first transition state (TS1) along the pathway by which HF breaks the Al–N bond of AlCl2(H2O)-NHAl(OH)2(H2O) (a cluster representing AlN) in water, 3 further explicit waters, etchant at 1 mol/L, a path on which the metal first binds the new group; at this point: Al-F forms and H transfer | B3LYP-D4/C-PCM | d(Al–N) for the bond to the leaving group: 1.924 Å | magnitude of the unstable-mode frequency: 184 1/cm | incipient Al–F bond length: 2.313 Å | angle between the forming bond and the leaving-group bond: 79 degrees
gas-phase protolysis Al(N(CH3)2)3 + HBr → Al(N(CH3)2)2Br + HN(CH3)2 | ωB97X-D3(BJ) | length of the reacting Al–N bond in the first reactant: 1.78 Å | Mayer bond order of the reacting Al-N bond in the first reactant: 1.11 | Al Hirshfeld charge (first reactant): 0.58 e | d(H–Br) of the reacting bond in the second reactant: 1.42 Å | MBO(H–Br) for the reacting bond in the second reactant: 0.99